DFT results

formula; space group; system; functional; remark; result
Ni₂Pd(100) surface; Immm; 5.3 Å thick layer; PBE; -; "avg. NN distance rNN 2.479 angstrom; film thickness (nucleus to nucleus) 3.982 angstrom; minimum nearest-neighbour distance 2.453 angstrom"
CdI2-type platinum diselenide; -; 2D form, 1L nanosheet; rev-vdW-DF2; -; CBM depth below vacuum 4.3 eV
MnPtSb; F-43m; neutral Sb-on-Mn antisite, 24-atom cell; r2SCAN; doubtful; "density of states within about 0.4 eV of the Fermi energy 0.302 states/eV per atom; spin polarization ratio near the Fermi energy 25.16 %"
As₃In₆P₂Sb(10-10) surface; P31m; 12.9 Å thick layer; AM05; -; CBM depth below vacuum 3.8 eV
N₆Sc₅Y(100) surface; C2/m; 4.8 Å thick layer; LDA; -; surface energy γ 3.5 J/m2
Cs₂HgI₆Pd; I4/mmm; point defect Hg_Pd⁰, 40-atom supercell; PBE; -; "mean outward relaxation of the nearest neighbours around the defect 0.237 angstrom; maximum displacement of a host atom from its unrelaxed position 0.237 angstrom"
Ge₂Si₅; P1; point defect V_Si⁰ (site 1 of 10), 28-atom supercell; PBEsol; -; "mean outward relaxation of the nearest neighbours around the defect -0.555 angstrom; maximum displacement of a host atom from its unrelaxed position 1.940 angstrom"
molybdenum digermanide; -; (001)-oriented film, slab thickness of about 12 Å; PBEsol; -; density of states within about 0.2 eV of the Fermi energy 0.662 states/eV per atom
AgInSn(010) surface; Amm2; 5.2 Å thick layer; PET-OMAD-S (machine-learned potential); -; surface energy γ 0.6 J/m2
CsF₆GeRb; F-43m; -; SevenNet-0 (machine-learned potential); -; formation energy from the elements -2.7 eV/atom
GeO₄Si(010) surface; P2₁/c; 6.5 Å thick layer; PBEsol; -; CBM depth below vacuum 5.5 eV
MoReS₄; Cm; 2D form, 2-layer-thick film; LDA; -; work function 4.7 eV